First-principles data

HfTaNbC3 (010) surface (No. 44), 11.2 Å thick layer; PBEsol; surface formation energy 1.86 J/m²
Ni2GeSi (001) surface (No. 11), 17.3 Å thick layer; PET-OMat-S (machine-learned potential); surface formation energy 1.25 J/m²
InGaN2 (11-20) surface (No. 156), 8.4 Å thick layer; PBEsol; surface formation energy 1.40 J/m²
ZrSiO4 (I41/amd), (110) surface, 7.0 Å film; rigid-ion Morse (force field); surface formation energy 2.28 J/m²
FeB-type TiSi (Pnma), (010) surface, 3.6 Å film; PW91 (remark: doubtful: it includes the strain energy of another functional's geometry); surface formation energy 1.98 J/m²
trigonal Te (P3121), (0001) surface, 9.9 Å film; PET-OMat-S (machine-learned potential); surface formation energy 0.32 J/m²
Mo2Co2Ni (110) surface (No. 139), 5.5 Å thick layer; LDA (remark: doubtful: it includes the strain energy of another functional's geometry); surface formation energy 3.38 J/m²
ZrTiO4 (001) surface (No. 13), 7.6 Å thick layer; PBE; surface formation energy 1.03 J/m²
PbFCl-type PrOCl (100) surface (No. 129), 4.0 Å thick layer; PBE; surface formation energy 0.25 J/m²
Hg2SeTe (110) surface (No. 26), 3.9 Å thick layer; PET-MAD-S 1.6 (machine-learned potential); surface formation energy 0.15 J/m²
wurtzite AlP (10-10) surface (No. 186), 6.7 Å thick layer; SevenNet-l3i5+D3(BJ) (machine-learned potential); surface formation energy 1.07 J/m²
YNbO4 (001) surface (No. 13), 10.6 Å thick layer; vdW-DF-cx (remark: doubtful: it includes the strain energy of another functional's geometry); surface formation energy 1.24 J/m²
AgMg3 (0001) surface (No. 194), 9.7 Å thick layer; PBEsol; surface formation energy 0.80 J/m²
Pd (Fm-3m), (111) surface, 9.1 Å film; PET-OMat-S (machine-learned potential); surface formation energy 1.27 J/m² [measured: Pd (fcc, Fm-3m): mean surface energy 2.1 J/m²]
hexagonal close-packed Al (0001) surface, 11.7 Å thick layer; MEAM (force field); surface formation energy 0.55 J/m² [measured: Al (Fm-3m): mean surface energy 1.1 J/m² (300 K, approximate)]
Co3Cu2 (Immm), (001) surface, 18.2 Å film; PBE (remark: doubtful: it includes the strain energy of another functional's geometry); surface formation energy 2.71 J/m²
LaTiAl4 (11-20) surface (No. 191), 4.5 Å thick layer; PET-OMAD-S (machine-learned potential); surface formation energy 1.10 J/m²
FeCo2Pd2 (100) surface (No. 12), 10.9 Å thick layer; EAM (force field); surface formation energy 1.97 J/m²
InGaNAs (P3m1), (11-20) surface, 5.6 Å film; LDA (remark: doubtful: it includes the strain energy of another functional's geometry); surface formation energy 0.88 J/m²
L12 TaIr3 (111) surface (No. 221), 6.8 Å thick layer; PBE; surface formation energy 2.67 J/m²
PtCoO2 (11-20) surface (No. 166), 5.7 Å thick layer; rev-vdW-DF2 (remark: doubtful: it includes the strain energy of another functional's geometry); surface formation energy 2.00 J/m²
TiSiC2 (P3m1), (11-20) surface, 6.5 Å film; PBEsol; surface formation energy 2.09 J/m²
ZnSnO3 (100) surface (No. 12), 19.0 Å thick layer; MACE-MPA-0 (machine-learned potential); surface formation energy 0.67 J/m²
WCu5 (10-10) surface (No. 182), 3.9 Å thick layer; revPBE (remark: doubtful: it includes the strain energy of another functional's geometry); surface formation energy 1.90 J/m²
TaNbN2 (Imm2), (100) surface, 7.2 Å film; PET-OMAD-S (machine-learned potential); surface formation energy 3.32 J/m²
delta′-LiAl3 (111) surface (No. 221), 4.6 Å thick layer; PBEsol; surface formation energy 0.85 J/m²
WPt (001) surface (No. 51), 15.0 Å thick layer; PBE; surface formation energy 2.22 J/m²
Sr4CuCoN4 (100) surface (No. 12), 6.2 Å thick layer; r2SCAN; surface formation energy 0.71 J/m²
theta-Al2O3 (100) surface, 17.2 Å thick layer; rigid-ion Morse (force field); surface formation energy 1.73 J/m² [measured: Al2O3 (phase not stated): mean surface energy 0.905 J/m² (polycrystal)]
Sc2O3 (0001) surface (No. 167), 4.8 Å thick layer; PET-OMat-S+D3(BJ) (machine-learned potential); surface formation energy 1.75 J/m²
TiVSi4 (P21/m), (010) surface, 5.3 Å film; PBEsol (remark: doubtful: it includes the strain energy of another functional's geometry); surface formation energy 1.83 J/m²
hcp Cd (10-11) surface (No. 194), 14.3 Å thick layer; LDA (remark: doubtful: it includes the strain energy of another functional's geometry); surface formation energy 0.61 J/m² [measured: Cd (phase not stated): mean surface energy 0.67 J/m² (573 K)]